* lanthanum dititanate (La2Ti2O7) in Cmc2_1: DD-r2SCANH with spin-orbit coupling calculated Eg 5.00 eV [measured: La2Ti2O7 (monoclinic perovskite, P21): band gap = 3.8 eV]
* Ir2PtSc4 in R-3m: DFT (r2SCAN) E_f -1.08 eV per atom
* SrGa2Br6 in R3: AMSET (on r2SCAN's bands) μe in the photodiode 5.0 cm²/(V s), hole mobility in the photodiode 0.8 cm²/(V s)
* Cd23Th6 in Fm-3m: DFT (r2SCAN) average volume per atom 23.8 A^3/atom
* ordered Sn0.25Ge0.75(113) surface in P-4m2: DFT (r2SCAN) E_surf 0.88 J/m²
* AgInMgSe3 in Cm: r2SCAN+rVV10 r2SCAN-BTE phonon thermal conductivity at 300 K, maximised over all directions 1.50 W/(m·K)
* W7Zr in Im-3m: DFT (r2SCAN) bulk modulus 281 GPa
* HgZn2S3 in Fdd2: hybrid DFT (HSE06) calculated Eg 2.15 eV
* alpha-cesium monoantimonide: phonons at Γ and the response to a field (r2SCAN) εs (AMSET input) 10.4, effective polar-mode energy Epo 8 meV
* Sr2Bi2Te5 in P-3m1: DFT (r2SCAN) net spin moment 0.00 μB/atom
* InNd2Ni2 in P4/mbm: r2SCAN+rVV10 spectral width of the hyperbolic region 0.00 eV, C* 2, perceptual lightness L* 80.3, CIELAB red–green component -2, b* 2, smallest eigenvalue of the plasma frequency tensor 3.32 eV
* GaSn2Bi in I-42d: r2SCAN+rVV10 intermediate-to-maximum principal plasma frequency ratio 1, solar absorptance αs (flat surface) 52 %, visible light transmission (VLT) at 200 nm film thickness 0.00 %, −Re(ε)/Im(ε) at a wavelength of 555 nm 0.00, optical reflectivity at a wavelength of 555 nm 45 %, ΔR between polarizations at 555 nm 1 points
* Mg5Pr in P6/mmm: DFT (r2SCAN) modulus of elasticity in shear 17 GPa, modulus of elasticity in tension 45 GPa
* CoPd2Th3 in P2_1/m: DFT (r2SCAN) net spin moment 0.00 μB/atom
* SrSbO2Cl in Cmcm: r2SCAN+rVV10 r2SCAN-BTE phonon thermal conductivity at 300 K, maximised over all directions 9.63 W/(m·K)
* C2TaZr2 in R-3m: DFT (r2SCAN) average volume per atom 14.6 A^3/atom